Simulation summary

Calculations on La₂NiPdAs₂ (P6̄m2, #187) with DFT (r2SCAN) yield a modulus of the nickel nuclear quadrupole coupling e²Qq/h of 24.1 MHz and a highest-frequency Ni NQR line of 12.0 MHz.
Calculations on Zr(HPO3)2 (P-3m1) with r2SCAN+rVV10 yield a modulus of the hydrogen nuclear quadrupole coupling e²Qq/h of 0.120 MHz, a highest-frequency H NQR line of 0.090 MHz, a Vzz(P) of -3.05 ×10²¹ V/m², an asymmetry parameter η of the P EFG tensor of 0.00, a Vzz(O) of 8.70 ×10²¹ V/m² and an asymmetry parameter η of the O EFG tensor of 0.07.
Calculations on Ta₂NbW₅ (I4/mmm, #139) with DFT (r2SCAN) yield a modulus of the niobium nuclear quadrupole coupling e²Qq/h of 11.2 MHz and a highest-frequency Nb NQR line of 1.86 MHz.
Calculations on Cs2Rb2BeSb2 (R-3m) with r2SCAN+rVV10 yield a modulus of the rubidium nuclear quadrupole coupling e²Qq/h of 1.14 MHz, a highest-frequency Rb NQR line of 0.571 MHz, a Vzz(Be) of -1.05 ×10²¹ V/m², an asymmetry parameter η of the Be EFG tensor of 0.00, a modulus of the beryllium nuclear quadrupole coupling e²Qq/h of 1.35 MHz and a highest-frequency Be NQR line of 0.674 MHz.
Calculations on BaPtO₂ (Cmcm, #63) with DFT (r2SCAN) yield a modulus of the oxygen nuclear quadrupole coupling e²Qq/h of 7.60 MHz and a highest-frequency O NQR line of 2.27 MHz.
Calculations on UScTc₂ (P4/mmm, #123) with DFT (r2SCAN) yield a modulus of the technetium nuclear quadrupole coupling e²Qq/h of 6.33 MHz and a highest-frequency Tc NQR line of 1.05 MHz.
With r2SCAN+U+rVV10, we obtain for MgNiCo₅O₁₂ (P1, #1) a modulus of the nickel nuclear quadrupole coupling e²Qq/h of 11.3 MHz and a highest-frequency Ni NQR line of 5.90 MHz.
Calculations on Zr₂Nb₂Pt (I4/mmm, #139) with DFT (r2SCAN) yield a modulus of the niobium nuclear quadrupole coupling e²Qq/h of 50.5 MHz and a highest-frequency Nb NQR line of 8.42 MHz.
Calculations on C₅H₉BCl₃CuNO₃ (Cc, #9) with r2SCAN+rVV10 yield a modulus of the copper nuclear quadrupole coupling e²Qq/h of 71.0 MHz, a highest-frequency Cu NQR line of 35.5 MHz, a Vzz(B) of 2.96 ×10²¹ V/m², an asymmetry parameter η of the B EFG tensor of 0.30, a modulus of the boron nuclear quadrupole coupling e²Qq/h of 2.90 MHz and a highest-frequency B NQR line of 1.47 MHz.
With r2SCAN+rVV10, we obtain for HgIn₂Ga₂Cl₆ (P1̄, #2) a modulus of the gallium nuclear quadrupole coupling e²Qq/h of 42.6 MHz and a highest-frequency Ga NQR line of 21.7 MHz.
Calculations on Ba4LuSbO8 (Cmmm) with DFT (r2SCAN) yield a modulus of the antimony nuclear quadrupole coupling e²Qq/h of 9.51 MHz and a highest-frequency Sb NQR line of 2.57 MHz.
With r2SCAN+rVV10, we obtain for Bi₂Te₂BrCl (P3m1, #156) a modulus of the chlorine nuclear quadrupole coupling e²Qq/h of 0.174 MHz and a highest-frequency Cl NQR line of 0.087 MHz.